Computed values

Within transition-state theory on rev-vdW-DF2//r2SCAN+rVV10, (2,4-dimethylpentadienyl)(ethylcyclopentadienyl)ruthenium adsorbed on a full inhibitor layer of butylphosphonic acid (bound by BuPO3H2 + OH* → PC4H10O3* + H2O; 3.4 per nm²), less one molecule per cell, on OH-terminated amorphous SiO2 (4.1 OH nm⁻²) (surface cell area 1.45 nm², p = 10 Pa) (remark: not checked against measurements; one patch of a glass that a learned potential made; the slab has a lower form; with estimated vibrations) is found to have a log₁₀ of the equilibrium fractional surface coverage of the undissociated molecule at 250 °C, reactions excluded of -7.4.